At the DFT-HSE06 level, a (010) slab of Ag2HgGeSSe3 (#8) (t_film = 16.6 Å) shows a γ_surf of 0.26 J m-2.
According to DFT-r2SCAN, Br_S in Cu2HgSnS2Se2 (#5) (1 out of 8) has a theoretical HOMO-LUMO energy gap ΔE_HL of 0.000 eV.
At the DFT (LDA) level, a sheet of TlAu3O6 (C2/m) (2 layers) shows an electron affinity χ of 5.44 eV.
At the DFT-r2SCAN level, a vanadium-on-molybdenum substitution (site 2 of 2) in K2Mo3As3 (#187) (1 out of 12) shows a lattice constant a of 10.21 angstrom, a c of 4.433 angstrom, an average distance from the dopant site to its 10 nearest neighbors of 2.707 angstrom and a relative change in volume per atom of -0.032 %.
According to DFT (LDA), the (001) surface of Al (Fm-3m) (8.0 Å film) has a vacuum work function of 4.44 eV. Experimentally, the (001) surface of Al (Fm-3m) has a work function of 4.41 eV (fcc, (001) face).
According to EAM (force field), PdCu2Ag6 (#71) has a polycrystalline transverse sound velocity of 1.894 km s⁻¹ and a Θ_D (elastic) of 252.7 K.
According to DFT-HSE06, Ni_Al (12-fold site) in Mn3Al10 (#194) (1 out of 20) has a density of states within about 0.4 eV of the Fermi energy of 0.355 states/eV per atom, a spin polarization P close to the Fermi level of -7.33 %, a total magnetic moment per cell of 18.72 Bohr magnetons and a highest spin moment of any atom of 3.479 Bohr magnetons.
According to HISS, YNbN2 (#194) has a theoretical minimum direct band gap of 0.979 eV.
At the DFT-r2SCAN level, Zn_Cu (site 1 of 2) in BeCu2SnTe4 (#82) (1 out of 8) shows a lattice constant a of 6.052 angstrom, a c of 12.00 angstrom, an average distance from the dopant site to its 4 nearest neighbors of 2.668 angstrom and a relative change in volume per atom of 1.513 %.
According to SevenNet-0 (machine-learned potential), Sc3RhGaAl2SnGe (#6) has a cell volume per atom of 18.6 Å³ per atom.
At the r²SCAN-L level, a neutral Au-on-Sb antisite in In2Au4SbBi (I4/mmm) (32-atom cell) shows a density of states within about 0.4 eV of the Fermi energy of 0.415 states/eV per atom.
At the DFT-r2SCAN level, Ag2GeTe3 (#8) shows a cell volume per atom of 31.3 Å³ per atom.
According to DFT-HSE06, PbFe2SnO6 (#31) (remark: not the ground state; doubtful: it includes the strain energy of another functional's geometry) has an E_f of -1.38 eV/atom.
At the PBEsol+DMFT level, a (110) slab of CoAgAl2 (#225) (t_film = 4.2 Å) shows a largest local d moment surviving at long times in the paramagnet of 0.381 Bohr magnetons, a highest instantaneous on-site magnetic moment of the d electrons of 1.362 Bohr magnetons and a quasiparticle mass enhancement of 1.432.
According to DFT-HSE06, neutral v_I (site 1 of 2) in KBa2TlI6 (#146) (30-atom supercell, referenced to the pure elements) has a formation energy E_f of 3.57 eV.
At the optPBE-vdW level, ScZrCu10 (#47) shows a density of states within about 0.4 eV of the Fermi energy of 0.658 states/eV per atom.
At the r²SCAN+D3(BJ) level, a sheet of V2CAs2 (#166) (2L) shows a mean nearest-neighbour distance of 2.251 angstrom, a thickness t measured between outermost atomic centres of 15.61 angstrom and an average interlayer distance d of 9.562 angstrom.
At the DSH level, Ga2PAs (#26) shows a theoretical maximum bandgap in the neighbourhood of the Fermi energy of 2.042 eV and a theoretical HOMO-LUMO energy gap ΔE_HL of 2.042 eV. In the lab, GaP0.5As0.5 (alloy, F-43m) shows a band gap of 2.05 eV.
At the HISS level, a neutral Mo-on-W antisite in W2MoSe2Te4 (P-6m2) (36-atom cell) shows a theoretical maximum bandgap in the neighbourhood of the Fermi energy of 0.250 eV and a theoretical HOMO-LUMO energy gap ΔE_HL of 0.250 eV.
According to PET-OMat-S (machine-learned potential), neutral Ag_Cu in Pd3AgCu2 (#123) (24-atom supercell, referenced to the pure elements) has a formation energy E_f of 0.48 eV.
According to DFT-PBEsol, Nb5Te4 (I4/m) has a density of states within about 0.4 eV of the Fermi energy of 0.620 states/eV per atom, a Hill shear modulus of 48.14 GPa, a Hill-averaged Young's modulus of 125.0 GPa, a C11 of 148.0 GPa, a C12 of 93.41 GPa and a C13 of 73.09 GPa.
According to DFT-PBEsol, a (100) slab of In3Al2N2P3 (#44) (t_film = 5.6 Å) has a γ_surf of 0.97 J m-2.
According to MACE-MPA-0 (machine-learned potential), calcium disulphide (CaS2) (#71) has a cell volume per atom of 23.7 Å³ per atom.
According to DFT-PBEsol, the (110) surface of AgBSe2 (I-42d) (10.0 Å film) has a γ_surf of 0.22 J m-2.
According to DFT-r2SCAN, In2AlAs3 (#5) has a lattice constant a of 13.32 angstrom, a unit-cell edge length b of 5.957 angstrom, a c of 8.427 angstrom and a conventional-cell β of 108.5 degrees.
According to MACE-MPA-0 (machine-learned potential), Na2MgCoF6 (R3) has a bulk modulus B_0 of 66 GPa.
According to DFT-HSE06, Na substituting for Ca (site 1 of 2) in Ca2Al3Si4 (P21) (1 in 8) has a density of states within about 0.4 eV of the Fermi energy of 0.270 states/eV per atom.
According to N12-SX, Gd_La in BaLaNO (#160) (1 out of 7) has a theoretical maximum bandgap in the neighbourhood of the Fermi energy of 1.916 eV, a theoretical HOMO-LUMO energy gap ΔE_HL of 1.916 eV, a total magnetic moment per cell of 7 Bohr magnetons and a highest spin moment of any atom of 6.844 Bohr magnetons.
According to DFT-HSE06, Y_Ca in CaAl3Ge (#1) (1 out of 5) has a density of states within about 0.4 eV of the Fermi energy of 0.327 states/eV per atom.
According to DFT-r2SCAN, Sn substituting for In in Gd3InO6 (Cmc21) (1 in 4) has a highest spin moment of any atom of 6.934 Bohr magnetons.
At the DFT-r2SCAN level, Hg_Al (site 1 of 2) in D022 tantalum trialuminide (1 out of 27) shows a lattice constant a of 3.854 angstrom, a c of 8.536 angstrom, an average distance from the dopant site to its 12 nearest neighbors of 2.861 angstrom and a relative change in volume per atom of 1.310 %.
According to DFT-r2SCAN, neutral v_Zn in SrZn2F6 (#162) (27-atom host supercell) has a total magnetic moment per cell of 2 Bohr magnetons and a highest spin moment of any atom of 0.195 Bohr magnetons.